Calculated properties

Task: estimate the PBEsol result for MgZnHg2S4 (I-42m, #121).
Answer: energy of formation -0.65 eV per atom

Task: estimate the PBEsol result for Ta4W2Mo3 (P-3m1, #164).
Answer: elastic constant C33 383.8 GPa, elastic constant C44 121.8 GPa, Poisson's ratio (Hill average) 0.319, longitudinal speed of sound in a polycrystal 5.059 km/s, transverse speed of sound in a polycrystal 2.609 km/s and elastic Debye temperature 343.0 K

Task: estimate the HSE06+D3(BJ) result for MgNbVO2F8 (Cm).
Answer: theoretical band gap 4.79 eV

Q: What does r2SCAN+D3(BJ)+SOC give for LaAu2AgGa2 (P-3m1, #164)?
A: The density of states within about 0.2 eV of the Fermi level is 0.462 states/eV per atom.